compound  space group  case  functional  remark  E_surf [J m-2]  experimental value
fcc Cu  -  (001) slab, 5.3 Å film  PET-OMat-S (machine-learned potential)  -  1.62  Cu (Fm-3m): mean surface energy = 1.7 J/m² (approximate, solid-vapour)
ZrTiO₄  P2₁, monoclinic  (001) slab, 5.1 Å film  vdW-DF-cx  doubtful: it includes the strain energy of another functional's geometry  2.57  -
HfTiO4  I41md  (110) surface, 7.1 Å film  PBEsol+U  doubtful: it includes the strain energy of another functional's geometry  1.15  -
NiAl₄  I4/m, tetragonal  (110) slab, 17.3 Å film  GGA-PBE  -  0.77  -